Computed values

compound; symmetry; method; reflectance at 450 nm [%]; reflectance at 550 nm [%]; reflectance at 633 nm [%]; reflectance at 650 nm [%]
Y2MgCu4Ga3; P-4m2; r²SCAN; 38; 51; 72; 74
Ba2NiPt6Si; R-3m; r²SCAN; 54; 54; 56; 57
Y3Ni2Rh7; R-3m; r²SCAN; 61; 66; 68; 68
Ni2AgZn3; P4/mmm; r²SCAN; 39; 54; 66; 67
Cu2Si; P-62m; r²SCAN; 63; 61; 59; 60
BaSrCu4Si2; P-6m2; r²SCAN; 41; 52; 57; 57
Cu8Sb; I4/mmm; r²SCAN; 56; 62; 74; 76
CaTiPd2; P4/mmm; r²SCAN; 38; 53; 60; 60
Mn3ZnN antiperovskite; -; r²SCAN; 44; 47; 52; 52
Mg2ZrPd8; C2/m; r²SCAN; 58; 56; 57; 57
ScHfNi2Sb2; I-42d; r²SCAN; 44; 44; 41; 41
CaAu2Zn10; Fmmm; r²SCAN; 66; 72; 76; 76